First-principles data

Task: estimate the harmonic transition-state theory on rev-vdW-DF2 result for the reaction MoCp(CO)* → Mo(CO)* + (Cp)* on Mo(321) (remark: this method missed its lab check on barriers; the barrier may be far too high, as the path may not begin at the reactant's lowest pose; DFT didn't follow the whole path).
Answer: log10 of the forward rate constant in s⁻¹ (200 °C) 5.0, log10 of the forward rate constant in s⁻¹ (300 °C) 6.4, log10 of the forward rate constant in s⁻¹ (400 °C) 7.4 and log10 of the backward rate constant in s⁻¹ (300 °C, per site at unit coverages) 6.9

Q: What does harmonic transition-state theory on RPBE//rev-vdW-DF2 give for the conversion of SiH4* + F* to SiH3* + HF* on the Si termination of C49-TiSi2(021) (cell axes a < c < b) (remark: a lower path, on which other bonds change too, may exist)?
A: The log10 of the forward rate constant in s⁻¹ (200 °C, per site at unit coverages) is -0.6, the log10 of the forward rate constant in s⁻¹ (300 °C, per site at unit coverages) is 1.8, the log10 of the forward rate constant in s⁻¹ (400 °C, per site at unit coverages) is 3.5 and the log10 of the backward rate constant in s⁻¹ (300 °C, per site at unit coverages) is 3.0.

Task: estimate the harmonic transition-state theory on optB88-vdW//rev-vdW-DF2 result for the reaction Ir(MeCp)(chd)* + O* → Ir(chd)* + cyclo[C(CH3)(O)CHCHCHCH]* on Ir(211) (chd: 1,3-cyclohexadiene) (remark: the same calculation in rev-vdW-DF2 missed its lab check on barriers; the saddle is only one stage's, and another may be higher; a much lower path may exist; DFT didn't follow the whole path).
Answer: log10 of the forward rate constant in s⁻¹ (200 °C, per site at unit coverages) -25.7, log10 of the forward rate constant in s⁻¹ (300 °C, per site at unit coverages) -18.8, log10 of the forward rate constant in s⁻¹ (400 °C, per site at unit coverages) -14.0 and log10 of the backward rate constant in s⁻¹ (300 °C, per site at unit coverages) -22.3

Task: estimate the harmonic transition-state theory on RPBE//rev-vdW-DF2 result for the reaction NH3* → NH2* + H* on Ru(0001) precovered with 0.6 cymene per nm² (1.59 nm² cell, cymene: p-cymene).
Answer: log10 of the forward rate constant in s⁻¹ (200 °C) 1.3, log10 of the forward rate constant in s⁻¹ (300 °C) 3.3, log10 of the forward rate constant in s⁻¹ (400 °C) 4.7 and log10 of the backward rate constant in s⁻¹ (300 °C, per site at unit coverages) 2.5

Q: What does harmonic transition-state theory on rev-vdW-DF2 give for the reaction Ni(CH2CHCH)(Cp)* → Ni(Cp)* + CH2CHCH* on Al/Ni-terminated NiAl(110) (remark: this method missed its lab check on barriers)?
A: The log10 of the forward rate constant in s⁻¹ (200 °C) is 12.0, the log10 of the forward rate constant in s⁻¹ (300 °C) is 12.1, the log10 of the forward rate constant in s⁻¹ (400 °C) is 12.2 and the log10 of the backward rate constant in s⁻¹ (300 °C, per site at unit coverages) is 9.7.

Task: estimate the harmonic transition-state theory on optB88-vdW//rev-vdW-DF2 result for MoOCl4* + H* → MoOCl3* + HCl* on Si-terminated tetragonal MoSi2(112) (remark: the same calculation in rev-vdW-DF2 missed its lab check on barriers; the surface itself rearranges; further bonds break past the saddle).
Answer: log10 of the forward rate constant in s⁻¹ (200 °C, per site at unit coverages) -7.7, log10 of the forward rate constant in s⁻¹ (300 °C, per site at unit coverages) -3.9, log10 of the forward rate constant in s⁻¹ (400 °C, per site at unit coverages) -1.2 and log10 of the backward rate constant in s⁻¹ (300 °C, per site at unit coverages) -0.5

Q: What does harmonic transition-state theory on optB88-vdW//rev-vdW-DF2 give for the elementary step OC(O)CFO* + * → CFC(O)O* + O* on Cu(111) (remark: the same calculation in rev-vdW-DF2 missed its lab check on barriers)?
A: The log10 of the forward rate constant in s⁻¹ (200 °C) is -13.0, the log10 of the forward rate constant in s⁻¹ (300 °C) is -8.7, the log10 of the forward rate constant in s⁻¹ (400 °C) is -5.7 and the log10 of the backward rate constant in s⁻¹ (300 °C, per site at unit coverages) is 7.9.

Task: estimate the harmonic transition-state theory on rev-vdW-DF2 result for BN_ads → B_ads + N_ads on CoAl(110), Al/Co-terminated (remark: this method missed its lab check on barriers).
Answer: log10 of the forward rate constant in s⁻¹ (200 °C) -2.5, log10 of the forward rate constant in s⁻¹ (300 °C) 0.2, log10 of the forward rate constant in s⁻¹ (400 °C) 2.1 and log10 of the backward rate constant in s⁻¹ (300 °C, per site at unit coverages) 1.4

Q: What does harmonic transition-state theory on rev-vdW-DF2 give for the splitting of surface-bound SiCl3N(C(CH3)(NCH(CH3)2))(CH(CH3)2) into surface-bound SiCl3 and N,N'-diisopropylacetamidinate fragments on the Si-terminated (111) face of CoSi2 (iPr-amd: N,N'-diisopropylacetamidinate) (remark: this method missed its lab check on barriers; a lower, chelated state may have been missed; a lower path, on which other bonds change too, may exist)?
A: The log10 of the forward rate constant in s⁻¹ (200 °C) is -11.2, the log10 of the forward rate constant in s⁻¹ (300 °C) is -7.3 and the log10 of the forward rate constant in s⁻¹ (400 °C) is -4.5.

Q: What does harmonic transition-state theory on r2SCAN+rVV10//rev-vdW-DF2 give for the reaction chain-C6* → CCCCC* + C* on Ni/Si-terminated NiSi(111) (chain-C6: a chain of bare carbon atoms) (remark: the same calculation in rev-vdW-DF2 missed its lab check on barriers; the surface itself rearranges)?
A: The log10 of the forward rate constant in s⁻¹ (200 °C) is -9.0, the log10 of the forward rate constant in s⁻¹ (300 °C) is -4.9, the log10 of the forward rate constant in s⁻¹ (400 °C) is -1.9 and the log10 of the backward rate constant in s⁻¹ (300 °C, per site at unit coverages) is -4.3.

Q: What does harmonic transition-state theory on rev-vdW-DF2 give for SiCl3F* -> SiCl3* + F* on PtSi(011) with Si termination, in the b < a < c setting (remark: this method missed its lab check on barriers)?
A: The log10 of the forward rate constant in s⁻¹ (200 °C) is 2.6, the log10 of the forward rate constant in s⁻¹ (300 °C) is 4.3, the log10 of the forward rate constant in s⁻¹ (400 °C) is 5.5, the log10 of the backward rate constant in s⁻¹ (300 °C, per site at unit coverages) is -6.6 and the log10 of the reaction probability per collision from the gas (300 °C) is -8.8.

Task: estimate the harmonic transition-state theory on RPBE//rev-vdW-DF2 result for Si3H8(a) + Br(a) → SiH3SiH2SiH2(a) + HBr(a) on NbSi2(10-12) (Si-terminated) (remark: only an estimate, as no saddle converged).
Answer: log10 of the forward rate constant in s⁻¹ (200 °C, per site at unit coverages) -1.2, log10 of the forward rate constant in s⁻¹ (300 °C, per site at unit coverages) 1.5, log10 of the forward rate constant in s⁻¹ (400 °C, per site at unit coverages) 3.4 and log10 of the backward rate constant in s⁻¹ (300 °C, per site at unit coverages) 6.9